Simulation summary

Crystal & Case & Method & Remark & Result \\
\hline
CH$_{3}$CH$_{2}$C* → CH$_{3}$CHC* + H* on the N-terminated ε-TaN(10$\bar{1}$1) surface & - & rev-vdW-DF2 & the barrier may be too low, as DFT didn't follow the whole path & breaking C-H bond distance at the TS 1.86 Å; magnitude of the imaginary frequency at the transition state in the rigid-slab approximation 358 cm⁻¹; net Bader charge on the adsorbate in the activated complex -1.24 e; change in forward activation energy on including zero-point energy -0.12 eV \\
CaTiO$_{3}$ perovskite & (110) film clamped to the lattice of SrRuO3, space group Pna21, pseudocubic axes a ≤ b & DFT-PBEsol & not checked against measurements & lattice parameter a 3.809 Å; b-axis length 3.809 Å; lattice parameter c 3.900 Å; formula unit volume V$_{fu}$ 56.53 Å³; average bond angle at the anions bridging octahedra 153.5 °; greatest deviation of any interaxial angle from 90° 2.8 ° \\
SiMe3F adsorbed on α-cristobalite SiO2(101) with 4.9 single silanols per nm² & coverage 0.61 per nm², intact & r2SCAN+rVV10 in VASP & this method missed its lab check & E$_{ads}$ (negative for stable adsorption) -0.59 eV \\
amorphous In-Zn oxide (In:Zn = 1:1) & In atom (bonded to 5 O at 2.00 to 2.30 Å), defect-free, quenched sample 1 & r2SCAN with semicore states & such values missed their lab check, which had only other elements; a learned potential made the glass & ¹¹⁵In nuclear quadrupole coupling constant (C_Q) -304 MHz \\